crystal  symmetry  case  functional  calculated band gap [eV]
ZrAsBr  -  two-dimensional crystal, bilayer, parallel stacking, As over As  HSE06@PBE  1.6
Sn<sub>2</sub>Ge<sub>2</sub>S<sub>4</sub>Se<sub>3</sub>Te  P3m1, no. 156  SL with (m, n) = (2, 2)  r2SCAN+rVV10  0.0